Q: What does r²SCAN with HSE06 band edges give for Ba vacancy in BaTiO3 (space group C2221) (site 8c at 0.01 0.33 0.1)?
A: The transition level ε(+3/+2) measured from the VBM is 0.97 eV, the transition level ε(+3/+2) measured down from the CBM is 2.63 eV, the transition level ε(+2/−2) measured from the VBM is 1.06 eV and the transition level ε(+2/−2) measured down from the CBM is 2.54 eV.